DFT results

Q: What does HISS give for a germanium atom occupying a nitrogen lattice site in β-Si₃N₄ (N sublattice position coordinated by 3 Si atoms, mean separation 1.73 Å, total spin magnetization 0 μB (charge state +1), 1 μB (charge state 0)) (remark: one charge is never the lowest (negative U); such values missed their lab check)?
A: The classical (Franck-Condon) emission energy for radiative electron capture at charge +1 is 1.11 eV, the vertical optical ionization energy, electron to the conduction band, initial charge state 0 is 3.73 eV, the vertical optical emission energy, defect to valence band, charge 0 before capture is 2.89 eV and the vertical optical transition energy for hole ionization at q = +1 is 5.52 eV.

Q: What does transition-state theory with Eckart tunneling on PW6B95-D3(BJ)//ωB97X-D3(BJ) give for the oxidative addition Ir(acac)(cod)(g) + H₂(g) → IrH₂(acac)(cod)(g) (acac: acetylacetonate, cod: 1,5-cyclooctadiene) (remark: the same calculation in ωB97M-V missed its lab check on rates; may be far slower at low pressure)?
A: The common logarithm of the high-pressure limiting rate coefficient in cm³ molecule⁻¹ s⁻¹ at 100 °C is -21.5, the common logarithm of the high-pressure limiting rate coefficient in cm³ molecule⁻¹ s⁻¹ at 200 °C is -19.5, the common logarithm of the high-pressure limiting rate coefficient in cm³ molecule⁻¹ s⁻¹ at 300 °C is -18.2 and the common logarithm of the high-pressure limiting rate coefficient in cm³ molecule⁻¹ s⁻¹ at 400 °C is -17.3.

Task: estimate the scalar-relativistic r²SCAN result for an isolated neutral Cd–Hg atom pair (head-on impact, CM-frame energies, lowest electronic state obtained) (remark: not checked against measurements).
Answer: distance of closest approach at 1000 eV 0.760 Å and distance of closest approach at 3000 eV 0.558 Å

Q: What does r2SCAN give for H bound to a monovacancy in Pd (Fm3̄m, no. 225) (H coordinated by 3 Pd) (remark: run without spin, though r2SCAN would give the crystal moments; rough, from a coarse k-mesh)?
A: The defect relaxation volume is -3.1 Å3.

Task: estimate the r²SCAN+rVV10 result for one He atom in normal-density amorphous SiO₂ generated by bond switching (one amorphous cell, at its Si8O8 ring bottleneck, nearest atom 2.12 Å from the center in the gas-free matrix, minimum penetrant–matrix distance He–O 2.34 Å) (remark: the glass is a bond-switching model).
Answer: jump length across the barrier 6.0 Å, net displacement of the most displaced host atom in the barrier-crossing event 0.0 Å, single-hop migration barrier from the shallower site (coarser settings) 0.23 eV and ΔE‡ for that one hop from the deeper to the shallower site (coarser settings) 0.24 eV

Q: What does r²SCAN+rVV10 give for polar orthorhombic (Pca21) Hf0.5Zr0.5O2 with Y on 6.25% of the cation sites, Gd on 6.25% of the cation sites and compensating vacancies on 3.12% of the O sites (stress-free, one quasi-random Hf14Zr14Y2Gd2O62 cell)?
A: The mean net Bader charge of Y is 2.25 e, the mean net Bader charge of Hf is 2.72 e, the mean net Bader charge of Zr is 2.68 e, the mean net Bader charge of Gd is 2.20 e and the mean net Bader charge of O is -1.36 e.

Task: estimate the PBEsol + a Boltzmann size-effect model result for D023 Al₃Zr (I4/mmm, no. 139) (averaged over crystal orientations, single-crystalline, specularity p = 0, D0₂₃-type) (remark: not checked against measurements; its bulk resistivity comes from a calculation that missed its lab check).
Answer: resistivity of a 5 nm wide square wire at 295 K 53.2 micro-ohm cm, resistivity of a 10 nm wide square wire at 295 K 32.0 micro-ohm cm, resistivity of a 20 nm wide square wire at 295 K 21.1 micro-ohm cm and resistivity of a 50 nm wide square wire at 295 K 14.6 micro-ohm cm

Q: What does RPBE//rev-vdW-DF2 give for SiH₂F(ads) → SiH₂(ads) + F(ads) on Si-terminated Mo₅Si₃(110)?
A: The forward barrier Ea,fwd, referenced to the adsorbed reactant is 1.28 eV.

Q: What does r²SCAN+rVV10 give for the etch step COF2(g) → COF (on 1 Ga and 1 O) + F (on 2 Zn) (COF2 breaking its C-F bond) on bare amorphous InGaZnO4 (1.16 nm² cell) (remark: not checked against measurements; a higher saddle may lie on the way; one patch of a glass that a learned potential made; the path starts from an adduct; the saddle covers only a later part of the step)?
A: The Ea (from the adsorbed state) is 0.28 eV, the transition state energy ETS referenced to the free reactants is -1.20 eV and the overall barrier height (largest energy of any state relative to any preceding state) is 0.28 eV.

Task: estimate the r2SCAN result for La-doped polar orthorhombic Hf₀.₅Zr₀.₅O₂ (Pca2₁) with La on 12.5% of cation sites and charge-compensating vacancies on 3.12% of O sites (fully relaxed, one Hf₁₄Zr₁₄La₄O₆₂ SQS, lowest unconstrained polarization switching pathway found for 32 f.u.) (remark: not checked against measurements).
Answer: ΔEsw (switching barrier) 75.6 meV per formula unit

Q: What does transition-state theory on optB88-vdW//r²SCAN+rVV10 give for the reaction O-H* + HfCp2Cl2 → O-Hf(C5H5)Cl2* + CpH (HfCp2Cl2 = dichlorobis(cyclopentadienyl)hafnium) at a full inhibitor layer of acetic acid (bound by AcOH + OH* → C2H3O2* + H2O; 6.7 per nm²), less one molecule per cell, on amorphous HfO2 with 6.7 OH per nm² (1.19 nm² cell, gas at 10 Pa) (remark: not checked against measurements; a surface atom is drawn up, over an unknown barrier; one patch of a glass that a learned potential made; with estimated vibrations)?
A: The log10 of the desorption rate constant of the gaseous product in s⁻¹ at 250 °C is 13.0.

Q: What does DD-RSH-CAM give for a gallium atom occupying a carbon lattice site in zincblende SiC (remark: a charge may not be stable; this method missed its lab check)?
A: The maximum stable charge state is 3 e.